Calculated properties

With HSE06, we obtain for the (010) surface of ZnScInSe3 (space group Cmcm) (ending in half a plane of In over 2 Se, from the bulk band edges) an ionization potential (IP) of 4.5 eV.